{"compound": "TaSn₂S₃Se₃", "space_group": "#156", "system": "neutral S-on-Se antisite (site 1 of 3), periodic cell with 36 atoms", "method": "rVV10", "average DOS within approximately ±0.4 eV of the Fermi level [states/eV per atom]": 0.279}
{"compound": "RhPt₁₂In₃", "space_group": "#123", "system": "neutral Pt vacancy defect (site 3 of 5), periodic cell with 32 atoms", "method": "LDA", "average DOS within approximately ±0.4 eV of the Fermi level [states/eV per atom]": 0.946}
{"compound": "Mg₅Si₃", "space_group": "#69", "system": "Al on the Si site (5-fold site), 1 out of 12", "method": "HISS", "average DOS within approximately ±0.4 eV of the Fermi level [states/eV per atom]": 0.240}
{"compound": "Hf₂TiNbSi₈", "space_group": "#6", "method": "HSE06", "average DOS within approximately ±0.4 eV of the Fermi level [states/eV per atom]": 0.283}